the reaction Ru(tmm)(CO)3* + O* → Ru(CH2C(CH)CH2)(CO)3* + OH* on Ru(0001) (tmm: trimethylenemethane) was studied in harmonic transition-state theory on rev-vdW-DF2 (remark: this method missed its lab check on barriers; a ligand is bound by another atom than usual), where its 300 °C reverse rate constant per site at unit coverages, log10(k/s⁻¹) equals -1.4.

loss of one I atom from adsorbed SiCl2I to the surface, forming SiCl2* and I*, on Si-terminated TaSi2(10-12) was studied in harmonic transition-state theory on rev-vdW-DF2 (remark: this method missed its lab check on barriers; the surface itself rearranges), where its 300 °C reverse rate constant per site at unit coverages, log10(k/s⁻¹) equals 8.8.

*SiF2 → *SiF + *F on Mo(110) predosed with oxygen to 10.7 atoms nm⁻² (lateral cell area: 1.12 nm²) was studied in harmonic transition-state theory on r2SCAN+rVV10//rev-vdW-DF2 (remark: the same calculation in rev-vdW-DF2 missed its lab check on clean surfaces' barriers; the layer has a lower arrangement that the search missed; the layer rearranges into a higher form than its reference, and a lower one may exist), where its 300 °C reverse rate constant per site at unit coverages, log10(k/s⁻¹) equals 2.1.

Within harmonic transition-state theory on RPBE//rev-vdW-DF2, the surface reaction AlH(CH3)2Br* → Al(CH3)2Br* + H* on the Al-terminated γ-TiAl(110) surface (remark: the saddle has no imaginary mode on a rigid slab) is found to have a 300 °C reverse rate constant per site at unit coverages, log10(k/s⁻¹) of 6.8.